First-principles data

bare Cu(100) surface, ordered monolayer of the phosphonic acid C18H39O3P (R-PO(OH)2 → RPO3* + H2, R = octadecyl) by BEEF-vdW on rev-vdW-DF2 geometries (remark: not checked against measurements; a small difference, which magnifies errors) -> reaction energy per additional molecule as coverage goes from 3.94 to 4.51 nm⁻² (negative if favourable) 0.9 eV, reaction energy per additional molecule as coverage goes from 4.51 to 5.26 nm⁻² (negative if favourable) 5.5 eV